Simulation summary

Crystal	Symmetry	Functional	Reflectance at 450 nm [%]	Reflectance at 550 nm [%]	Reflectance at 633 nm [%]	Reflectance at 650 nm [%]
Zn8Ga	I4/mmm	r2SCAN meta-GGA	75	90	95	95
rhombohedral CuIrNi$_2$Sc$_4$	R$\bar{3}$m	r2SCAN meta-GGA	37	37	48	50
monoclinic Ta$_3$Li$_2$N$_5$	C2/m	r2SCAN meta-GGA	24	29	38	38
tetragonal Zn$_5$Au$_4$Ir	P4/mmm	r2SCAN meta-GGA	63	65	77	78
rhombohedral Al$_3$Ca$_2$Si	R$\bar{3}$m	r2SCAN meta-GGA	56	57	61	62
B2 AgSc	Pm$\bar{3}$m	r2SCAN meta-GGA	38	31	42	46
hexagonal Pt$_2$LaB	P6$_2$22	r2SCAN meta-GGA	43	46	49	52
tetragonal ZnRh$_5$Sc$_2$B$_2$	P4/mbm	r2SCAN meta-GGA	46	50	49	50
trigonal Al2DySi2	#164	r2SCAN meta-GGA	47	46	45	46
hexagonal ZnPtMg	P$\bar{6}$m2	r2SCAN meta-GGA	61	67	68	68
rhombohedral Ta$_3$HfCa$_4$N$_8$	R$\bar{3}$m	r2SCAN meta-GGA	24	15	16	16
AgAu14Sn	P4/mmm	r2SCAN meta-GGA	48	66	79	81